non-crystalline Ga-Zn oxide of metal composition Ga:Zn = 1:5, H on metal at an O vacancy holding two H (charge 0); DFT (r2SCAN) (remark: such values missed their lab check, which had only other elements; a learned potential made the glass; some sites include a lasting rearrangement of the glass); mean magnitude of the ²H quadrupolar coupling constant C_Q over 4 sites 0.074 MHz; min abs(C_Q) for ²H over 4 sites 0.058 MHz; maximum magnitude of the ²H quadrupolar coupling constant C_Q over 4 sites 0.090 MHz; variability (1 SD) in the magnitude of the ²H QCC (C_Q) across 4 sites 0.016 MHz
non-crystalline Ga-Zn oxide of metal composition Ga:Zn = 2:1, H on metal at an O vacancy holding one H (charge -1; with two electrons trapped on metals); HSE06 on r2SCAN geometries (remark: such values missed their lab check, which had only other elements; a learned potential made the glass; some sites include a lasting rearrangement of the glass; most sites are probably less stable than at charge +1); mean magnitude of the ²H quadrupolar coupling constant C_Q over 6 sites 0.070 MHz; min abs(C_Q) for ²H over 6 sites 0.052 MHz; maximum magnitude of the ²H quadrupolar coupling constant C_Q over 6 sites 0.093 MHz; variability (1 SD) in the magnitude of the ²H QCC (C_Q) across 6 sites 0.015 MHz
amorphous In-Ga-Zn oxide (In:Ga:Zn = 4:2:3), H on metal at an O vacancy holding two H (charge +2); HSE06 on r2SCAN geometries (remark: such values missed their lab check, which had only other elements; a learned potential made the glass); mean magnitude of the ²H quadrupolar coupling constant C_Q over 6 sites 0.051 MHz; min abs(C_Q) for ²H over 6 sites 0.028 MHz; maximum magnitude of the ²H quadrupolar coupling constant C_Q over 6 sites 0.073 MHz; variability (1 SD) in the magnitude of the ²H QCC (C_Q) across 6 sites 0.020 MHz
amorphous InGaZnO₄ (a-InGaZnO₄), hydroxyl's H at interstitial H (charge -1; with two electrons trapped on metals); DFT (r2SCAN) (remark: such values missed their lab check, which had only other elements; a learned potential made the glass; some sites may ionize in a larger cell; some sites aren't minima in HSE06; most sites include a lasting rearrangement of the glass; most sites are probably less stable than at charge +1); mean abs(C_Q) for ²H over the 14 sites whose O is coordinated to 1 In + 2 Zn 0.257 MHz